First-principles data

crystal  space group  case  theory  remark  result
antifluorite potassium oxide  -  -  PBEsol  -  Poisson's ratio (Hill average) 0.301; longitudinal speed of sound in a polycrystal 4.512 km/s; transverse speed of sound in a polycrystal 2.407 km/s; elastic Debye temperature 289.4 K
Ba1 O6 Pd1 Pt2  Cmmm, no. 65  in the unit cell of SrPdPt₂O₆  PBEsol  doubtful: two programs disagree under PBEsol  Poisson's ratio (Hill average) 0.417; longitudinal speed of sound in a polycrystal 5.362 km/s
Rb2GeBr3Cl2I  P1  -  PBEsol  -  Poisson's ratio (Hill average) 0.321; longitudinal speed of sound in a polycrystal 2.197 km/s; transverse speed of sound in a polycrystal 1.129 km/s; elastic Debye temperature 119.1 K
cubic nickel diphosphide  -  -  r²SCAN  -  Poisson's ratio (Hill average) 0.190; longitudinal speed of sound in a polycrystal 8.005 km/s; transverse speed of sound in a polycrystal 4.950 km/s; elastic Debye temperature 684.5 K
Co1 Cu4 Ta1  F4̄3m, no. 216  -  r²SCAN  -  Poisson's ratio (Hill average) 0.332; longitudinal speed of sound in a polycrystal 5.251 km/s; transverse speed of sound in a polycrystal 2.633 km/s; elastic Debye temperature 382.3 K
Pt7Pd  Fm-3m  -  PBEsol  -  Poisson's ratio (Hill average) 0.383; longitudinal speed of sound in a polycrystal 4.284 km/s; transverse speed of sound in a polycrystal 1.867 km/s; elastic Debye temperature 254.8 K
Fe4 Nb1 V1  F4̄3m, no. 216  in the unit cell of VReFe₄  r²SCAN  -  Poisson's ratio (Hill average) 0.262; longitudinal speed of sound in a polycrystal 6.439 km/s; transverse speed of sound in a polycrystal 3.658 km/s; elastic Debye temperature 522.2 K
half-Heusler NbIrGe  -  -  HSE06  -  Poisson's ratio (Hill average) 0.314; longitudinal speed of sound in a polycrystal 5.482 km/s; transverse speed of sound in a polycrystal 2.855 km/s; elastic Debye temperature 365.2 K; hole mass (harmonic mean over directions) 0.614 m_e